orthorhombic Sn2IF3 (No. 20) by HSE06 → heat of formation -1.85 eV per atom
cubic NiAl2 (No. 225) by r2SCAN → heat of formation -0.45 eV per atom
rhombohedral ThCo3 (No. 166) by r2SCAN → heat of formation -0.04 eV per atom
cubic MgPt2 (No. 227) by r2SCAN → heat of formation -0.58 eV per atom
Mn2SiO4 (Pnma) by r2SCAN → heat of formation -2.42 eV per atom [measured: formation enthalpy -413.5 kcal/mol (tephroite, 298 K)]
trigonal NaPd2Te3 (No. 164) by r2SCAN → heat of formation -0.54 eV per atom
hexagonal La3Pd5 (No. 189), no spin by r2SCAN → heat of formation -0.88 eV per atom
MgHfO3 (R-3) by r2SCAN+rVV10 → heat of formation -3.46 eV per atom